Calculated properties

DFT-r2SCAN run on regular Al–O bond near the Al2O3/cation-terminated In0.5Ga0.5As(001) interface, 1.3 Å into the amorphous Al2O3 from interface 1, the upper cation-terminated (001) face of In0.5Ga0.5As against Al2O3, total charge 0, reaction: among the atoms of Al-O + HCl, a step that breaks In-Cl, O-Al, Al-O and O-H and forms As-In, O-H, Al-O and Al-Cl (remark: one path at one site in one model; an end point may not be fully relaxed; the path dips below its end; not checked against measurements) finished: energy of the final state relative to the neutral site alone and HCl in the gas = 0.92 eV